Simulation summary

formula; system; method; remark; result
m-phase HfO2(001) on an amorphous SiO2 layer; "O vacancy (charge +2; 0.2 Å into the monoclinic HfO2 from the interface; nearest its centre are O at 1.3 Å, Si at 1.5 Å and O at 1.7 Å) in a stack"; PBEsol on HSE06 geometries; "atoms' shifts narrowly missed their lab check; one small model of the interface; includes a wider rearrangement of the stack; atoms move off their sites; the defect has rebonded away from its first site; not converged with the cell's size"; "defect-induced initial-state O 1s CLS of a single atom at 2.8 Å from the centre of the defect 0.81 eV; defect-induced initial-state O 1s CLS of a single atom at 2.9 Å from the centre of the defect 0.69 eV; defect-induced initial-state O 1s CLS of a single atom at 3.0 Å from the centre of the defect 0.71 eV; defect-induced initial-state O 1s binding-energy shift for one atom 3.1 Å from the defect center (lower-valued of 2 site types at that distance) 0.38 eV; initial-state O 1s core-electron binding energy shift (ΔCEBE) induced by the defect on one atom lying 3.1 Å from its centre, the higher in value of 2 classes at that radius 0.60 eV; defect-induced initial-state O 1s CLS of a single atom at 3.2 Å from the centre of the defect 0.27 eV"
Cu at an Pd site in a-Pd80Si20; average over sites; r²SCAN; "not checked against measurements; a learned potential made the glass; sites were chosen for an easy hop of the host's atom"; migration energy for exchange with a neighbouring Pd vacancy 0.30 eV